First-principles data

With r2SCAN, we obtain for Zn_Si at a Lomer edge dislocation in Si in No. 227 (Burgers vector 1/2⟨110⟩, line along ⟨110⟩, glide plane (001), core structure: 5/7 ring, one defect per 15.4 Å of line) (remark: the crystal between the cell's cores is strongly sheared) a distance between Zn and its closest neighboring atom at the core, charge -2 of 2.42 Å, a Löwdin charge on Zn at the dislocation core in charge state -2 of 1.22 e, a distance of the lowest-energy site from the dislocation core centre, charge state -2 of 3.0 Å and an excess Voronoi volume of its most stable site in the clean dislocation core, for charge state -2 of 20.7 %.

Calculations on a scandium–carbon defect pair (ScAl–CN) in wurtzite AlN (ground-state configuration in each charge state) with HSE06 (remark: the pair may not be bound; not checked against measurements) yield a V_rel (q = -1, EF = VBM) of 10.9 Å^3, a V_rel (q = -1, EF = CBM) of 3.9 Å^3, a slope of defect formation energy vs. (001) biaxial tensile strain, charge state -1, Fermi level at VBM of -413 meV/% and a rate of change of formation energy with axial tensile strain, stress applied along [100] only, charge -1, electron chemical potential at the valence band maximum of -147 meV/%.

Calculations on an N atom (in H3N2; bonded to 2 H and N, and to Ge of the surface) of the adsorbed product of the step N2H4 → NHNH2* + H* (N2H4 dissociates at a bond to H) on Ge(100)-p(2×2) (clean, buckled dimers) (surface coverage 0.78 nm⁻²) with PBEsol ΔSCF on r2SCAN+rVV10 geometries (remark: not checked against measurements; the product may have lower forms) yield a N 1s BE shift (reference: N attached to N and 2 H in N2H4 vapor) of -0.03 eV.

With r2SCAN, we obtain for an In atom (bonded to 5 O; to 6 O without the defect; 2.73 Å from the defect) at an O vacancy holding one H (charge +1; as H on metal; the missing O was bonded to 2 In and 2 Zn; nearest metals Zn at 1.7 Å, Zn at 1.8 Å, In at 2.5 Å, In at 2.7 Å and Zn at 3.6 Å) in amorphous 3:1:1 indium-gallium-zinc oxide (remark: such values missed their lab check, which had only other elements; a learned potential made the glass) a nuclear quadrupole interaction constant C_Q(¹¹⁵In) of 177 MHz and a quadrupole asymmetry parameter η of 0.44.